DFT results

| Compound | Symmetry | System | Functional | Volume [Å³ per atom] |
|---|---|---|---|---|
| ordered Ge0.75Si0.25 | P-4m2 | - | DFT-PBEsol | 22 |
| ordered GaP0.5Sb0.5 | P-4m2 | - | SevenNet-l3i5 (machine-learned potential) | 25 |
| AlGa2In3P6 | P31m | biaxially strained by -2% in the (0001) plane | PET-OMat-S (machine-learned potential) | 23 |
| In2PTe | Imma | - | DFT-r2SCAN | 28 |
| AuPdSn8 | C222 | under uniaxial strain of -1.5% in the [010] direction | revPBE | 26 |
| ordered Hf0.75Ti0.25N | Cmmm | biaxially strained by -1% in the (100) plane | MACE-MPA-0 (machine-learned potential) | 11 |
| Al5As3GaN3 | P3m1 | - | DFT-r2SCAN | 16 |
| BiCuOS | P4/nmm | - | PET-MAD-S 1.6 (machine-learned potential) | 16 |